Calculated properties

LDA run on anti-CdI2-type tantalum hemicarbide, (112̄0)-plane biaxial strain: +1.6%, cell clamped out of plane finished: near-Fermi-level density of states (DOS, window half-width ≈ 0.2 eV) = 0.246 states/eV per atom, energy relative to the unstrained structure = 13.93 meV atom⁻¹, average in-plane stress (tensile positive) = 9.994 GPa
LDA run on Ti₂MoAl (P4/mmm, tetragonal) finished: near-Fermi-level density of states (DOS, window half-width ≈ 0.2 eV) = 0.652 states/eV per atom, ⟨v_F⟩ = 3.611 10⁵ m/s
revTPSS run on CaLaPdZn (F4̄3m, cubic), constrained to the CaLaPdAu lattice finished: near-Fermi-level density of states (DOS, window half-width ≈ 0.2 eV) = 0.701 states/eV per atom, ⟨v_F⟩ = 4.649 10⁵ m/s
LDA (VWN) run on In₂Sb (P6₃/mmc, hexagonal), constrained to the In₂Bi lattice (remark: doubtful) finished: near-Fermi-level density of states (DOS, window half-width ≈ 0.2 eV) = 0.416 states/eV per atom
HSE03 run on HfMoGe₂ (Imm2, orthorhombic) finished: near-Fermi-level density of states (DOS, window half-width ≈ 0.2 eV) = 0.668 states/eV per atom, ⟨v_F⟩ = 2.709 10⁵ m/s
WC run on Ba₃MgO (Pm3̄m, cubic) finished: near-Fermi-level density of states (DOS, window half-width ≈ 0.2 eV) = 1.012 states/eV per atom
r²SCAN run on Ta2Hf2MoP5 (P-6m2) finished: near-Fermi-level density of states (DOS, window half-width ≈ 0.2 eV) = 0.577 states/eV per atom
WC run on Heusler NbRu₂Ga (Fm3̄m, cubic), constrained to the NbRu₂Al lattice finished: near-Fermi-level density of states (DOS, window half-width ≈ 0.2 eV) = 0.072 states/eV per atom
HSE06 run on Ti3Ir2ZnGaAl2 (Amm2) finished: near-Fermi-level density of states (DOS, window half-width ≈ 0.2 eV) = 0.576 states/eV per atom
r²SCAN run on YRhAu₂ (P4/mmm, tetragonal) finished: near-Fermi-level density of states (DOS, window half-width ≈ 0.2 eV) = 0.144 states/eV per atom
r2SCAN-L run on D019 WIr₃ (remark: doubtful) finished: near-Fermi-level density of states (DOS, window half-width ≈ 0.2 eV) = 0.563 states/eV per atom
r2SCAN+rVV10 run on LuNi₂Si₂ (I4/mmm, tetragonal) finished: near-Fermi-level density of states (DOS, window half-width ≈ 0.2 eV) = 0.575 states/eV per atom
LDA run on MoSbBi (I4/mmm) finished: near-Fermi-level density of states (DOS, window half-width ≈ 0.2 eV) = 0.556 states/eV per atom
MVS run on Au₃Zn₂ (Immm, orthorhombic) finished: near-Fermi-level density of states (DOS, window half-width ≈ 0.2 eV) = 0.224 states/eV per atom
PBEsol run on ordered Zr₀.₅Ti₀.₅As (P6₃mc, hexagonal) finished: near-Fermi-level density of states (DOS, window half-width ≈ 0.2 eV) = 0.370 states/eV per atom, G_Hill = 73.82 GPa, aggregate Young's modulus Y (VRH) = 186.1 GPa, C11 = 190.6 GPa, C12 = 87.36 GPa, C13 = 99.39 GPa
PBEsol run on XA-type Mn₂FeAl, constrained to the Mn₂FeGa lattice (remark: doubtful) finished: near-Fermi-level density of states (DOS, window half-width ≈ 0.2 eV) = 1.144 states/eV per atom, ⟨v_F⟩ = 1.125 10⁵ m/s, near-E_F spin polarization = 92.21 %, maximum spin magnetic moment on a single atom = 2.349 μB
r²SCAN run on Sc₄Al₂CN (P3̄m1, trigonal), constrained to the Sc₄Ga₂CN lattice finished: near-Fermi-level density of states (DOS, window half-width ≈ 0.2 eV) = 0.457 states/eV per atom
MS-PBEl run on Hf₂TiVN (P4/mmm, tetragonal), constrained to the Hf₂TiTaN lattice finished: near-Fermi-level density of states (DOS, window half-width ≈ 0.2 eV) = 0.823 states/eV per atom, maximum spin magnetic moment on a single atom = 0.001 μB
PBEsol run on Rh₂Zr₃Cd (Fmmm, orthorhombic), constrained to the Rh₂CdIn₃ lattice finished: near-Fermi-level density of states (DOS, window half-width ≈ 0.2 eV) = 0.877 states/eV per atom
r²SCAN run on LiZn₂GaPb (I4̄m2, tetragonal) finished: near-Fermi-level density of states (DOS, window half-width ≈ 0.2 eV) = 0.310 states/eV per atom
HSE06 run on CuAl₆Ge₂ (P6̄2m, hexagonal) finished: near-Fermi-level density of states (DOS, window half-width ≈ 0.2 eV) = 0.334 states/eV per atom
PBEsol run on NbTiSi (Fmmm, orthorhombic) finished: near-Fermi-level density of states (DOS, window half-width ≈ 0.2 eV) = 0.689 states/eV per atom, G_Hill = 116.2 GPa, aggregate Young's modulus Y (VRH) = 285.5 GPa, orientationally averaged unscreened plasma frequency = 3.657 eV, ρ_0λ averaged over transport directions = 13.45 10⁻¹⁶ Ω m², polycrystalline Poisson's ratio ν (Hill average) = 0.229
mBEEF run on Rh₅Zn (P4/mmm, tetragonal), +0.8% (001) biaxial strain finished: near-Fermi-level density of states (DOS, window half-width ≈ 0.2 eV) = 1.165 states/eV per atom, energy relative to the unstrained structure = 1.811 meV atom⁻¹, average in-plane stress (tensile positive) = 2.949 GPa
HSE06+D3(BJ) run on HfTe₂S (P2₁/m, monoclinic) finished: near-Fermi-level density of states (DOS, window half-width ≈ 0.2 eV) = 0.159 states/eV per atom
r2SCAN+SOC run on Nb₃Sc₂Zn (P4/mmm, tetragonal), constrained to the Zr₃Sc₂Zn lattice finished: near-Fermi-level density of states (DOS, window half-width ≈ 0.2 eV) = 1.022 states/eV per atom
TM run on Ge2Si2C (R3m), +1.2% biaxial strain in the (0001) plane finished: near-Fermi-level density of states (DOS, window half-width ≈ 0.2 eV) = 0.119 states/eV per atom
r2SCAN+rVV10 run on Pt₆InSi (P4/mmm, tetragonal) finished: near-Fermi-level density of states (DOS, window half-width ≈ 0.2 eV) = 0.492 states/eV per atom
LDA run on Ag2SnTe3 (Imm2) finished: near-Fermi-level density of states (DOS, window half-width ≈ 0.2 eV) = 0.158 states/eV per atom
PBEsol+SOC run on TiMn2Si (Fm-3m) finished: near-Fermi-level density of states (DOS, window half-width ≈ 0.2 eV) = 0.751 states/eV per atom, maximum spin magnetic moment on a single atom = 1.139 μB, maximum on-site orbital magnetic moment (absolute value) = 0.023 μB
vdW-DF2 run on Sc₂HfS₄ (Cmmm, orthorhombic) finished: near-Fermi-level density of states (DOS, window half-width ≈ 0.2 eV) = 0.514 states/eV per atom
WC run on La₄PdAg₃ (P4/mmm, tetragonal) finished: near-Fermi-level density of states (DOS, window half-width ≈ 0.2 eV) = 1.090 states/eV per atom
r2SCAN+SOC run on D022 NbNi₃, uniaxial [110] strain of -0.5% finished: near-Fermi-level density of states (DOS, window half-width ≈ 0.2 eV) = 0.397 states/eV per atom, ⟨v_F⟩ = 4.206 10⁵ m/s, energy relative to the unstrained structure = 0.256 meV atom⁻¹, uniaxial stress (tension positive) = -1.410 GPa